Calculated properties

| Compound | Symmetry | Case | Theory | Result |
|---|---|---|---|---|
| TiRuAl2 | F-43m | (111) biaxial strain, ε = +0.75% | MACE-MPA-0 (machine-learned potential) | energy relative to the unstrained cell 1.415 meV/atom; mean in-plane stress, positive in tension 2.012 GPa |
| TiAu4 | I4/m | (001) biaxial strain, ε = -1% | EAM (force field) | volume 17.4 Å³ per atom |
| SnPdTe3Se | P3m1 | (0001) biaxial strain, ε = +0.75% | MACE-MPA-0 (machine-learned potential) | volume 26.8 Å³ per atom |
| Mo3Cu | Pm-3n | - | r2SCAN | density 9.958 g/cm³; mean distance to the nearest neighbour 2.519 Å; lattice constant a 4.894 Å; mean distance from the Cu site to its 12 nearest neighbours 2.736 Å |
| Pb2ZnTe3 | Immm | - | r2SCAN | density of states within about 0.2 eV of the Fermi level 0.064 states/eV per atom |
| Nb5Se4 | I4/m | - | MACE-MPA-0 (machine-learned potential) | formation energy -0.72 eV per atom |
| Ir2MnZn5 | I4/mmm | - | PBEsol | density 11.87 g/cm³; mean distance to the nearest neighbour 2.656 Å; lattice constant a 5.313 Å; lattice constant c 7.593 Å; mean distance from the Mn site to its 12 nearest neighbours 2.666 Å |
| Nb2W2S7Se | P3m1 | - | rev-vdW-DF2 | volume 18.9 Å³ per atom |
| CuIr7 | Fm-3m | (001)-plane biaxial strain: -3%, cell clamped out of plane | GFN1-xTB (tight binding) | energy relative to the unstrained cell 37.62 meV/atom; mean in-plane stress, positive in tension -15.46 GPa |
| Ti3FeO6 | Cmc2_1 | - | PET-OMat-S (machine-learned potential) | shear modulus (Hill average) 40.50 GPa; Young's modulus (Hill average) 112.3 GPa; Poisson's ratio (Hill average) 0.386; longitudinal speed of sound in a polycrystal 6.790 km/s; transverse speed of sound in a polycrystal 2.925 km/s; elastic Debye temperature 451.3 K |
| Hg3Zn3S4Se2 | P3m1 | under uniaxial strain of -0.75% in the [11-20] direction | r2SCAN | volume 23.7 Å³ per atom |
| RbPtO6I | P-31c | - | OFR2 | calculated band gap 2.22 eV |